Simulation summary

SrPb2S3 (Immm), neutral S vacancy, S-rich; r2SCAN+rVV10; formation energy 3.17 eV
ZrAuIn (F-43m, no. 216), neutral Au vacancy, at the Au-rich extreme; DFT (r2SCAN); formation energy 3.34 eV